melt-quenched amorphous In₂O₃–SnO₂ (70.9 mol% In₂O₃, 29.1 mol% SnO₂)
functional: r2SCAN+rVV10
remark: a learned potential made the glass
harmonic cV at 500 K: 0.417 J/(g K)
harmonic cV at 600 K: 0.428 J/(g K)

amorphous Zn50Ge30W20 oxide
functional: r2SCAN+rVV10
remark: a learned potential made the glass
harmonic cV at 500 K: 0.500 J/(g K)
harmonic cV at 600 K: 0.518 J/(g K)

melt-quenched amorphous (Bi₂O₃)₀.₆₀₇(Nb₂O₅)₀.₁₇₉(TiO₂)₀.₂₁₄
functional: r2SCAN+rVV10
remark: a learned potential made the glass
harmonic cV at 500 K: 0.325 J/(g K)
harmonic cV at 600 K: 0.333 J/(g K)

amorphous Zn67In33 oxide
functional: r2SCAN+rVV10
remark: a learned potential made the glass
harmonic cV at 100 K: 0.207 J/(g K)
harmonic cV at 150 K: 0.293 J/(g K)
harmonic cV at 200 K: 0.357 J/(g K)
harmonic cV at 250 K: 0.403 J/(g K)
harmonic cV at 300 K: 0.435 J/(g K)
harmonic cV at 400 K: 0.473 J/(g K)

amorphous Ta64Si36 oxide
functional: r2SCAN+rVV10
remark: a learned potential made the glass
harmonic cV at 500 K: 0.429 J/(g K)
harmonic cV at 600 K: 0.449 J/(g K)

melt-quenched amorphous (Al₂O₃)₀.₃₈₃(HfO₂)₀.₅₈₂(Ta₂O₅)₀.₀₃₅
functional: r2SCAN+rVV10
remark: a learned potential made the glass
harmonic cV at 500 K: 0.474 J/(g K)
harmonic cV at 600 K: 0.495 J/(g K)

melt-quenched amorphous (TiO₂)₀.₈₅₇(Bi₂O₃)₀.₁₄₃
functional: r2SCAN+rVV10
remark: a learned potential made the glass
harmonic cV at 500 K: 0.542 J/(g K)
harmonic cV at 600 K: 0.560 J/(g K)

amorphous B46N46H8 at 2.595 g/cm³
functional: r2SCAN+rVV10
remark: a learned potential made the glass
harmonic cV at 500 K: 1.38 J/(g K)
harmonic cV at 600 K: 1.55 J/(g K)

amorphous Si81La10B9 oxynitride with 77% N
functional: r2SCAN+rVV10
remark: a learned potential made the glass
harmonic cV at 500 K: 0.803 J/(g K)
harmonic cV at 600 K: 0.860 J/(g K)

amorphous Fe70B24Co6
functional: DFT (r2SCAN)
remark: a learned potential made the glass
harmonic cV at 100 K: 0.226 J/(g K)
harmonic cV at 150 K: 0.330 J/(g K)
harmonic cV at 200 K: 0.395 J/(g K)
harmonic cV at 250 K: 0.437 J/(g K)
harmonic cV at 300 K: 0.465 J/(g K)
harmonic cV at 400 K: 0.498 J/(g K)

a-Zr₆₅Co₃₅ (at.%)
functional: DFT (r2SCAN)
remark: a learned potential made the glass
harmonic cV at 100 K: 0.219 J/(g K)
harmonic cV at 150 K: 0.264 J/(g K)
harmonic cV at 200 K: 0.283 J/(g K)
harmonic cV at 250 K: 0.293 J/(g K)
harmonic cV at 300 K: 0.299 J/(g K)
harmonic cV at 400 K: 0.304 J/(g K)

an amorphous solid of 71.0% B2O3, 20.0% BaO, 9.0% Al2O3 by moles
functional: r2SCAN+rVV10
remark: a learned potential made the glass
harmonic cV at 500 K: 0.901 J/(g K)
harmonic cV at 600 K: 0.973 J/(g K)

melt-quenched amorphous Si₇₄H₂₆ (2.272 g/cc)
functional: r2SCAN+rVV10
remark: a learned potential made the glass
harmonic cV at 500 K: 0.969 J/(g K)
harmonic cV at 600 K: 1.01 J/(g K)

melt-quenched amorphous As₄₀Te₁₇Se₄₃ (at.%)
functional: r2SCAN+rVV10
remark: a learned potential made the glass
harmonic cV at 500 K: 0.287 J/(g K)
harmonic cV at 600 K: 0.288 J/(g K)

melt-quenched amorphous Sb₄₂Te₂₃Se₃₅ (at.%)
functional: r2SCAN+rVV10
remark: a learned potential made the glass
harmonic cV at 500 K: 0.228 J/(g K)
harmonic cV at 600 K: 0.229 J/(g K)

melt-quenched amorphous (HfO₂)₀.₈₁₈(Al₂O₃)₀.₁₀₅(SiO₂)₀.₀₇₇
functional: r2SCAN+rVV10
remark: a learned potential made the glass
harmonic cV at 500 K: 0.373 J/(g K)
harmonic cV at 600 K: 0.388 J/(g K)

melt-quenched amorphous Ge₁₂Te₈₈ (at.%)
functional: r2SCAN+rVV10
remark: a learned potential made the glass
harmonic cV at 100 K: 0.172 J/(g K)
harmonic cV at 150 K: 0.189 J/(g K)
harmonic cV at 200 K: 0.196 J/(g K)
harmonic cV at 250 K: 0.199 J/(g K)
harmonic cV at 300 K: 0.201 J/(g K)
harmonic cV at 400 K: 0.203 J/(g K)

melt-quenched amorphous Si₀.₆₇B₀.₁₉Al₀.₁₄O₀.₅₆N₀.₈₅
functional: r2SCAN+rVV10
remark: a learned potential made the glass
harmonic cV at 100 K: 0.198 J/(g K)
harmonic cV at 150 K: 0.354 J/(g K)
harmonic cV at 200 K: 0.498 J/(g K)
harmonic cV at 250 K: 0.624 J/(g K)
harmonic cV at 300 K: 0.732 J/(g K)
harmonic cV at 400 K: 0.896 J/(g K)

amorphous Ba40B34Si26 oxide
functional: r2SCAN+rVV10
remark: a learned potential made the glass
harmonic cV at 100 K: 0.230 J/(g K)
harmonic cV at 150 K: 0.306 J/(g K)
harmonic cV at 200 K: 0.365 J/(g K)
harmonic cV at 250 K: 0.413 J/(g K)
harmonic cV at 300 K: 0.453 J/(g K)
harmonic cV at 400 K: 0.514 J/(g K)

melt-quenched amorphous (Ta₂O₅)₀.₄₄₉(SiO₂)₀.₅₅₁
functional: r2SCAN+rVV10
remark: a learned potential made the glass
harmonic cV at 500 K: 0.435 J/(g K)
harmonic cV at 600 K: 0.456 J/(g K)

melt-quenched amorphous (TiO₂)₀.₉₅₃(Ta₂O₅)₀.₀₄₇
functional: r2SCAN+rVV10
remark: a learned potential made the glass
harmonic cV at 500 K: 0.719 J/(g K)
harmonic cV at 600 K: 0.747 J/(g K)

a-Fe₆₄Ni₁₈B₁₀P₈ (at.%)
functional: DFT (r2SCAN)
remark: a learned potential made the glass
harmonic cV at 500 K: 0.477 J/(g K)
harmonic cV at 600 K: 0.484 J/(g K)

melt-quenched amorphous (TiO₂)₀.₅₄₁(ZrO₂)₀.₃₇₈(Ta₂O₅)₀.₀₈₁
functional: r2SCAN+rVV10
remark: a learned potential made the glass
harmonic cV at 500 K: 0.581 J/(g K)
harmonic cV at 600 K: 0.602 J/(g K)

a-W₆₀Zr₂₄B₁₆ (at.%)
functional: DFT (r2SCAN)
remark: a learned potential made the glass
harmonic cV at 100 K: 0.113 J/(g K)
harmonic cV at 150 K: 0.139 J/(g K)
harmonic cV at 200 K: 0.153 J/(g K)
harmonic cV at 250 K: 0.162 J/(g K)
harmonic cV at 300 K: 0.168 J/(g K)
harmonic cV at 400 K: 0.175 J/(g K)

melt-quenched amorphous ZrO₀.₉N₀.₇₃
functional: r2SCAN+rVV10
remark: a learned potential made the glass
harmonic cV at 100 K: 0.167 J/(g K)
harmonic cV at 150 K: 0.262 J/(g K)
harmonic cV at 200 K: 0.336 J/(g K)
harmonic cV at 250 K: 0.390 J/(g K)
harmonic cV at 300 K: 0.430 J/(g K)
harmonic cV at 400 K: 0.479 J/(g K)

melt-quenched amorphous Ag₂₂In₇Se₇₁ (at.%)
functional: r2SCAN+rVV10
remark: a learned potential made the glass
harmonic cV at 500 K: 0.280 J/(g K)
harmonic cV at 600 K: 0.281 J/(g K)

amorphous C52H48 at 1.693 g/cm³
functional: r2SCAN+rVV10
remark: a learned potential made the glass
harmonic cV at 100 K: 0.266 J/(g K)
harmonic cV at 150 K: 0.462 J/(g K)
harmonic cV at 200 K: 0.662 J/(g K)
harmonic cV at 250 K: 0.867 J/(g K)
harmonic cV at 300 K: 1.08 J/(g K)
harmonic cV at 400 K: 1.47 J/(g K)

melt-quenched amorphous (ZrO₂)₀.₄₀₄(HfO₂)₀.₂₉₅(TiO₂)₀.₂₀₈(La₂O₃)₀.₀₉₃
functional: r2SCAN+rVV10
remark: a learned potential made the glass
harmonic cV at 500 K: 0.449 J/(g K)
harmonic cV at 600 K: 0.464 J/(g K)

a-Fe₇₆Zr₈B₁₆ (at.%)
functional: DFT (r2SCAN)
remark: a learned potential made the glass
harmonic cV at 500 K: 0.459 J/(g K)
harmonic cV at 600 K: 0.467 J/(g K)

amorphous Si66Zr19La15 oxynitride with 59% N
functional: r2SCAN+rVV10
remark: a learned potential made the glass
harmonic cV at 500 K: 0.645 J/(g K)
harmonic cV at 600 K: 0.681 J/(g K)

melt-quenched amorphous Ge₁₈Sb₂₄S₅₈ (at.%)
functional: r2SCAN+rVV10
remark: a learned potential made the glass
harmonic cV at 100 K: 0.238 J/(g K)
harmonic cV at 150 K: 0.301 J/(g K)
harmonic cV at 200 K: 0.338 J/(g K)
harmonic cV at 250 K: 0.360 J/(g K)
harmonic cV at 300 K: 0.374 J/(g K)
harmonic cV at 400 K: 0.388 J/(g K)

melt-quenched amorphous Ge₃₀P₁₀Te₄₃Se₁₇ (at.%)
functional: r2SCAN+rVV10
remark: a learned potential made the glass
harmonic cV at 500 K: 0.263 J/(g K)
harmonic cV at 600 K: 0.264 J/(g K)